Relaxed structures from a DFT study of O on C's site at the C core of the 90° Shockley partial in SiC (F-43m)

They can include metastable forms and reference structures, such as a clean host or a free molecule. Learned potentials proposed many of the starting structures, and made any amorphous part.

The defect in the dipole's cell (C287OSi288, charge -2, net moment 2 μB), relaxed in r2SCAN:
576
Lattice="15.0888 -15.1411 0.0158 16.9147 15.1411 -0.0209 0 0 12.3218" pbc="T T T"
C 15.71 -12.927 0.02
Si 17.457 -12.285 0.018
C 12.053 -10.417 0.019
C 17.393 -10.399 0.011
Si 13.832 -9.778 0.016
C 8.44 -7.894 0.019
C 13.818 -7.885 0.01
Si 15.602 -7.253 0.008
Si 10.236 -7.248 0.007
C 15.635 -5.366 0.006
Si 22.667 -4.806 0.002
Si 6.601 -4.701 0.014
Si 12.086 -4.716 0.003
Si 17.421 -4.732 0.002
C 27.82 -2.879 0.032
C 6.526 -2.807 0.01
C 12.19 -2.826 0.001
C 17.522 -2.847 0.003
Si 24.403 -2.36 0.036
Si 2.875 -2.198 0.018
Si 14.028 -2.198 0.002
O 24.439 -0.619 0.031
C 2.621 -0.309 0.04
C 14.288 -0.314 0.003
C 19.558 -0.335 -0.001
C 29.337 -0.328 0.017
Si 0.814 0.321 0.017
Si 6.054 0.36 0.021
C 16.277 2.212 -0.003
C 21.667 2.151 -0.007
C 27.267 2.172 0.022
Si 23.528 2.706 0.038
Si 18.081 2.838 -0.005
Si 29.04 2.826 0.009
Si 12.826 2.9 -0.003
C 23.552 4.65 0.018
C 18.154 4.733 -0.002
C 12.866 4.768 0
Si 19.951 5.349 0.001
Si 25.349 5.313 0.009
Si 14.63 5.381 -0.002
C 14.634 7.261 0
C 19.967 7.25 0.001
Si 11.099 7.866 0.009
Si 16.4 7.89 -0.002
Si 21.758 7.877 0.005
C 11.071 9.734 0.026
C 16.362 9.778 -0.003
C 21.732 9.783 -0.002
Si 12.813 10.387 0.01
Si 18.127 10.409 -0.004
C 18.031 12.298 -0.007
Si 14.454 12.926 0.004
Si 27.493 0.273 0.056
Si 10.914 0.498 0.138
Si 8.817 0.504 1.167
C 20.031 -10.366 1.532
C 16.487 -7.884 1.547
C 21.774 -7.88 1.533
Si 23.545 -7.285 1.541
Si 18.256 -7.248 1.543
C 12.96 -5.353 1.55
C 18.284 -5.37 1.542
C 23.533 -5.437 1.542
C 7.548 -5.304 1.55
Si 20.058 -4.752 1.54
Si 9.365 -4.666 1.512
Si 14.765 -4.727 1.547
C 20.141 -2.873 1.536
C 14.869 -2.837 1.55
C 9.406 -2.737 1.452
Si 21.918 -2.277 1.542
Si 11.335 -2.152 1.527
Si 16.685 -2.201 1.543
C 22.237 -0.404 1.499
C 16.907 -0.315 1.543
Si 18.724 0.312 1.525
Si 30.191 0.315 1.542
C 3.263 2.228 1.54
C 13.647 2.222 1.539
C 18.95 2.204 1.536
C 8.449 2.32 1.467
Si 20.789 2.803 1.536
Si 4.984 2.905 1.52
Si 10.202 2.949 1.523
Si 15.426 2.851 1.538
C 15.495 4.74 1.538
C 20.844 4.709 1.543
C 26.249 4.661 1.548
C 10.22 4.799 1.533
Si 6.697 5.405 1.506
Si 11.99 5.388 1.537
Si 17.276 5.368 1.538
C 22.669 7.238 1.546
C 11.986 7.253 1.543
C 17.29 7.261 1.538
Si 13.746 7.883 1.539
Si 19.072 7.889 1.539
C 13.711 9.76 1.541
C 19.041 9.787 1.538
Si 15.461 10.402 1.537
Si 20.822 10.426 1.537
C 15.372 12.286 1.533
Si 17.111 12.932 1.532
C 16.904 14.823 1.532
C 13.059 -12.93 1.563
Si 14.816 -12.293 1.561
C 14.74 -10.404 1.555
Si 11.132 -9.805 1.56
Si 16.505 -9.769 1.551
C 11.128 -7.888 1.551
Si 12.926 -7.252 1.552
Si 7.543 -7.241 1.56
Si 25.269 -4.784 1.581
C 25.209 -2.888 1.619
C 3.827 -2.816 1.56
Si 26.93 -2.218 1.58
Si 5.612 -2.147 1.573
C 26.666 -0.386 1.583
C 5.341 -0.258 1.618
C 11.754 -0.299 1.59
Si 3.485 0.342 1.571
Si 13.499 0.328 1.56
C 24.426 2.041 1.591
Si 26.295 2.719 1.563
Si 22.657 5.306 1.557
Si 24.131 0.143 1.78
C 9.092 -0.278 2.894
Si 8.6 -2.107 3.024
Si 21.387 0.255 3.007
Si 27.532 0.284 3.039
Si 7.58 2.949 3.016
C 7.58 4.804 3.041
C 15.72 -12.925 3.101
Si 17.467 -12.285 3.1
C 12.061 -10.411 3.098
C 17.396 -10.401 3.091
Si 13.839 -9.775 3.094
Si 19.149 -9.758 3.082
C 8.441 -7.89 3.098
C 13.824 -7.883 3.09
C 19.129 -7.887 3.082
Si 15.605 -7.251 3.087
Si 20.892 -7.271 3.077
Si 10.235 -7.233 3.088
C 15.641 -5.363 3.085
C 20.899 -5.417 3.08
C 10.254 -5.306 3.074
Si 22.664 -4.844 3.083
Si 12.076 -4.704 3.089
Si 17.427 -4.729 3.082
Si 6.652 -4.643 3.096
C 22.673 -3.025 3.08
C 27.845 -2.89 3.091
C 12.158 -2.806 3.098
C 17.531 -2.845 3.079
C 6.645 -2.673 3.096
Si 2.87 -2.2 3.095
Si 14.018 -2.189 3.092
Si 19.324 -2.219 3.073
C 2.633 -0.308 3.097
C 14.285 -0.307 3.116
C 19.563 -0.334 3.057
C 29.373 -0.324 3.076
Si 0.834 0.323 3.087
Si 10.866 0.348 3.091
Si 16.088 0.325 3.093
C 21.669 2.147 3.085
C 11.015 2.24 3.058
C 16.279 2.216 3.079
C 27.279 2.183 3.091
C 5.824 2.352 3.072
Si 23.551 2.7 3.146
Si 18.082 2.844 3.074
Si 29.05 2.833 3.081
Si 12.791 2.856 3.073
C 23.558 4.647 3.107
C 12.847 4.739 3.075
C 18.157 4.74 3.077
Si 25.355 5.318 3.087
Si 9.344 5.405 3.068
Si 14.62 5.367 3.077
Si 19.956 5.357 3.079
C 14.628 7.25 3.077
C 9.337 7.259 3.073
C 19.976 7.265 3.079
Si 11.101 7.869 3.079
Si 16.396 7.885 3.078
Si 21.772 7.896 3.081
C 11.079 9.733 3.087
C 16.36 9.773 3.076
C 21.763 9.824 3.076
Si 12.824 10.38 3.08
Si 18.125 10.406 3.076
C 18.03 12.296 3.073
Si 14.472 12.927 3.07
Si 24.35 -2.338 3.239
Si 6.016 0.5 3.221
C 23.887 -0.534 3.714
Si 8.109 0.509 4.253
C 22.337 -0.501 4.404
C 13.056 -12.932 4.646
Si 14.817 -12.295 4.643
C 14.74 -10.405 4.636
C 20.03 -10.363 4.632
Si 11.152 -9.778 4.637
Si 16.506 -9.769 4.632
C 11.139 -7.872 4.628
C 16.488 -7.884 4.628
C 21.777 -7.879 4.618
Si 23.546 -7.28 4.631
Si 7.543 -7.238 4.637
Si 12.933 -7.245 4.628
Si 18.257 -7.249 4.623
C 12.968 -5.351 4.624
C 18.284 -5.372 4.622
C 23.545 -5.428 4.633
C 7.548 -5.305 4.635
Si 20.058 -4.76 4.618
Si 9.362 -4.666 4.625
Si 14.771 -4.726 4.625
C 20.137 -2.888 4.616
C 3.809 -2.834 4.63
C 14.881 -2.84 4.624
C 9.399 -2.737 4.622
Si 21.912 -2.324 4.602
Si 26.978 -2.263 4.625
Si 16.695 -2.2 4.619
Si 5.577 -2.148 4.634
C 26.808 -0.374 4.569
C 16.938 -0.315 4.618
Si 13.431 0.342 4.648
Si 18.747 0.316 4.598
Si 30.203 0.314 4.613
C 3.256 2.229 4.631
C 13.634 2.226 4.619
C 18.951 2.208 4.611
C 8.439 2.321 4.551
Si 20.781 2.813 4.608
Si 26.356 2.809 4.641
Si 4.98 2.91 4.625
Si 10.196 2.903 4.597
Si 15.422 2.85 4.617
C 15.492 4.741 4.618
C 20.842 4.717 4.618
C 26.284 4.714 4.627
C 10.215 4.77 4.604
Si 22.653 5.323 4.63
Si 6.699 5.403 4.593
Si 11.984 5.376 4.614
Si 17.275 5.367 4.617
C 11.984 7.244 4.616
C 22.667 7.248 4.622
C 17.288 7.259 4.619
Si 13.746 7.873 4.617
Si 19.07 7.885 4.619
C 13.714 9.746 4.615
C 19.037 9.78 4.617
Si 15.462 10.399 4.616
Si 20.816 10.417 4.616
C 15.377 12.285 4.611
Si 17.117 12.932 4.614
C 16.925 14.825 4.614
Si 25.302 -4.822 4.657
C 25.294 -2.978 4.69
Si 11.292 -2.153 4.654
C 5.167 -0.284 4.689
C 11.569 -0.268 4.696
Si 3.423 0.334 4.657
C 24.578 2.129 4.708
Si 25.05 0.246 4.895
C 7.826 -0.284 5.964
Si 21.51 0.261 6.045
Si 19.335 -2.215 6.148
Si 8.321 -2.14 6.098
C 19.629 -0.335 6.097
Si 16.093 0.326 6.15
Si 27.589 0.261 6.11
C 21.692 2.16 6.124
C 5.875 2.256 6.149
Si 7.589 2.934 6.104
C 7.578 4.79 6.127
Si 9.344 5.388 6.144
C 15.715 -12.926 6.187
Si 17.461 -12.283 6.183
C 12.057 -10.413 6.179
C 17.396 -10.396 6.173
Si 13.837 -9.775 6.177
Si 19.148 -9.739 6.165
C 8.442 -7.883 6.18
C 13.821 -7.881 6.171
C 19.135 -7.867 6.163
Si 10.239 -7.241 6.168
Si 15.605 -7.25 6.169
Si 20.904 -7.249 6.159
C 15.641 -5.362 6.166
C 20.925 -5.379 6.161
C 10.268 -5.329 6.154
Si 22.698 -4.781 6.172
Si 6.601 -4.7 6.175
Si 12.087 -4.713 6.164
Si 17.428 -4.728 6.162
C 22.759 -2.902 6.168
C 27.858 -2.919 6.162
C 6.525 -2.806 6.172
C 12.191 -2.824 6.162
C 17.534 -2.842 6.159
Si 2.877 -2.198 6.182
Si 14.029 -2.196 6.162
C 2.627 -0.31 6.21
C 14.29 -0.311 6.162
C 29.386 -0.337 6.155
Si 0.826 0.322 6.19
Si 6.053 0.36 6.184
C 16.278 2.216 6.156
C 27.279 2.159 6.178
C 11.07 2.346 6.152
Si 18.083 2.841 6.152
Si 23.549 2.756 6.189
Si 29.049 2.831 6.17
Si 12.824 2.901 6.158
C 18.154 4.736 6.158
C 23.552 4.681 6.172
C 12.864 4.77 6.158
Si 19.953 5.349 6.16
Si 25.353 5.33 6.165
Si 14.629 5.381 6.159
C 9.338 7.242 6.151
C 14.633 7.261 6.161
C 19.967 7.251 6.161
Si 11.105 7.847 6.162
Si 16.399 7.889 6.16
Si 21.758 7.878 6.163
C 11.088 9.699 6.175
C 16.361 9.776 6.16
C 21.732 9.784 6.158
Si 12.829 10.356 6.156
Si 18.127 10.408 6.159
C 18.033 12.297 6.159
Si 14.478 12.909 6.153
Si 24.536 -2.33 6.276
Si 10.913 0.498 6.3
C 25.087 -0.515 6.648
Si 8.817 0.503 7.329
C 26.601 -0.503 7.477
C 9.407 -2.736 7.613
C 22.174 -0.37 7.637
C 8.449 2.318 7.628
C 13.054 -12.936 7.727
Si 14.814 -12.296 7.725
C 14.737 -10.406 7.717
C 20.03 -10.366 7.694
Si 11.128 -9.806 7.718
Si 16.504 -9.769 7.713
C 11.127 -7.888 7.712
C 16.488 -7.883 7.708
C 21.772 -7.881 7.695
Si 12.925 -7.253 7.712
Si 23.541 -7.29 7.705
Si 7.544 -7.237 7.721
Si 18.258 -7.245 7.704
C 12.961 -5.353 7.71
C 18.288 -5.365 7.702
C 23.537 -5.445 7.709
C 7.548 -5.302 7.711
Si 25.296 -4.861 7.744
Si 9.366 -4.664 7.673
Si 14.766 -4.727 7.706
Si 20.064 -4.742 7.701
C 20.151 -2.862 7.692
C 3.826 -2.817 7.725
C 14.873 -2.836 7.707
Si 21.931 -2.253 7.699
Si 26.965 -2.333 7.701
Si 11.336 -2.151 7.688
Si 16.69 -2.2 7.698
Si 5.612 -2.148 7.736
C 16.929 -0.315 7.683
Si 3.486 0.342 7.739
Si 13.502 0.33 7.72
Si 18.76 0.31 7.659
Si 30.172 0.31 7.706
C 3.263 2.228 7.704
C 13.647 2.224 7.699
C 18.96 2.201 7.684
Si 26.266 2.722 7.71
Si 20.797 2.795 7.689
Si 4.984 2.905 7.683
Si 10.202 2.946 7.685
Si 15.428 2.851 7.699
C 15.495 4.742 7.7
C 20.848 4.706 7.697
C 26.245 4.664 7.701
C 10.219 4.795 7.695
Si 22.656 5.318 7.717
Si 6.696 5.404 7.668
Si 11.99 5.382 7.7
Si 17.277 5.367 7.7
C 11.987 7.244 7.707
C 22.668 7.245 7.707
C 17.289 7.261 7.701
Si 13.745 7.878 7.704
Si 19.072 7.887 7.701
C 13.709 9.755 7.708
C 19.04 9.785 7.701
Si 15.459 10.398 7.702
Si 20.822 10.425 7.7
C 15.369 12.282 7.699
Si 17.108 12.93 7.699
C 16.891 14.822 7.702
C 25.285 -3.045 7.792
C 5.341 -0.259 7.782
C 11.757 -0.298 7.751
C 24.384 2.114 7.763
Si 23.968 0.233 7.871
C 9.093 -0.278 9.056
Si 19.148 -9.757 9.244
C 19.129 -7.885 9.243
Si 15.601 -7.255 9.248
Si 20.893 -7.265 9.237
Si 10.233 -7.236 9.249
C 15.637 -5.367 9.244
C 20.9 -5.407 9.24
C 10.253 -5.307 9.235
Si 22.663 -4.818 9.241
Si 12.076 -4.706 9.249
Si 17.423 -4.73 9.241
C 22.686 -2.983 9.236
C 17.526 -2.847 9.236
Si 19.319 -2.215 9.233
Si 8.601 -2.108 9.185
C 19.539 -0.331 9.207
C 29.266 -0.335 9.206
Si 27.37 0.247 9.174
Si 16.104 0.321 9.246
Si 21.373 0.257 9.218
C 11.016 2.24 9.22
C 16.286 2.213 9.237
C 21.658 2.156 9.25
C 27.231 2.151 9.235
C 5.824 2.351 9.234
Si 18.09 2.835 9.233
Si 29.023 2.81 9.236
Si 7.58 2.947 9.177
Si 12.792 2.856 9.235
C 12.846 4.739 9.24
C 18.16 4.734 9.237
C 7.579 4.801 9.202
Si 19.96 5.35 9.24
Si 25.348 5.315 9.247
Si 9.342 5.4 9.23
Si 14.619 5.367 9.241
C 9.336 7.252 9.235
C 14.626 7.252 9.244
C 19.977 7.26 9.24
Si 16.395 7.884 9.242
Si 21.772 7.895 9.245
C 16.356 9.773 9.243
C 21.763 9.822 9.239
Si 18.122 10.405 9.24
C 18.024 12.295 9.238
Si 14.454 12.921 9.233
C 15.716 -12.927 9.264
Si 17.464 -12.286 9.262
C 12.044 -10.429 9.257
C 17.394 -10.402 9.253
Si 13.828 -9.785 9.255
C 8.44 -7.892 9.259
C 13.817 -7.891 9.251
Si 6.653 -4.644 9.258
C 27.832 -2.891 9.271
C 12.16 -2.807 9.258
C 6.645 -2.674 9.258
Si 24.41 -2.36 9.304
Si 2.866 -2.201 9.259
Si 14.022 -2.19 9.251
C 2.624 -0.308 9.261
C 14.295 -0.308 9.271
Si 0.819 0.322 9.253
Si 10.868 0.348 9.252
Si 23.52 2.731 9.308
C 23.548 4.665 9.277
Si 11.105 7.849 9.252
C 11.085 9.699 9.27
Si 12.817 10.369 9.253
C 24.314 -0.565 9.426
Si 6.018 0.5 9.383
Si 8.11 0.509 10.414
C 22.025 -0.477 10.73
C 8.44 2.321 10.712
C 13.034 -12.939 10.8
Si 14.803 -12.303 10.801
C 14.731 -10.412 10.796
C 20.028 -10.364 10.793
Si 11.141 -9.793 10.798
Si 16.499 -9.774 10.792
C 11.133 -7.883 10.788
C 16.481 -7.89 10.788
C 21.773 -7.881 10.777
Si 12.928 -7.252 10.789
Si 18.25 -7.253 10.783
Si 23.541 -7.281 10.787
Si 7.543 -7.243 10.8
C 12.964 -5.356 10.785
C 18.273 -5.379 10.782
C 23.533 -5.43 10.789
C 7.548 -5.308 10.797
Si 20.044 -4.76 10.778
Si 25.288 -4.822 10.818
Si 9.362 -4.669 10.786
Si 14.768 -4.729 10.786
C 25.258 -2.968 10.847
C 20.112 -2.9 10.775
C 3.809 -2.835 10.791
C 14.878 -2.843 10.784
C 9.4 -2.738 10.783
Si 21.88 -2.286 10.761
Si 11.294 -2.155 10.814
Si 16.691 -2.203 10.779
Si 26.944 -2.249 10.813
Si 5.577 -2.149 10.794
C 26.725 -0.363 10.816
C 5.166 -0.284 10.848
C 16.932 -0.32 10.782
Si 3.422 0.334 10.816
Si 13.437 0.34 10.806
Si 18.742 0.306 10.771
Si 30.126 0.308 10.772
C 3.256 2.228 10.791
C 13.637 2.224 10.78
C 18.949 2.2 10.778
Si 15.426 2.846 10.776
Si 20.776 2.804 10.783
Si 26.326 2.777 10.807
Si 4.979 2.91 10.785
Si 10.197 2.903 10.758
C 15.494 4.737 10.779
C 20.84 4.712 10.785
C 26.268 4.69 10.786
C 10.216 4.77 10.766
Si 22.649 5.32 10.802
Si 6.697 5.402 10.752
Si 11.984 5.375 10.782
Si 17.277 5.363 10.777
C 11.984 7.243 10.792
C 22.665 7.246 10.789
C 17.289 7.256 10.779
Si 13.743 7.879 10.786
Si 19.071 7.882 10.78
C 13.706 9.758 10.792
C 19.037 9.778 10.777
Si 15.455 10.404 10.782
Si 20.816 10.416 10.778
C 15.359 12.293 10.78
Si 17.102 12.934 10.776
C 16.879 14.825 10.767
C 11.573 -0.269 10.855
Si 24.904 0.2 10.872
C 24.53 2.081 10.864
C 7.827 -0.285 12.125
Si 19.144 -9.743 12.325
C 19.128 -7.875 12.323
Si 20.895 -7.259 12.318
C 20.904 -5.397 12.32
C 10.267 -5.334 12.315
C 22.691 -2.95 12.318
Si 19.318 -2.217 12.315
Si 8.322 -2.141 12.258
Si 21.426 0.247 12.277
Si 16.09 0.322 12.315
C 5.875 2.256 12.309
C 11.072 2.346 12.313
Si 7.59 2.935 12.264
C 7.579 4.792 12.287
Si 9.345 5.392 12.304
C 9.337 7.248 12.31
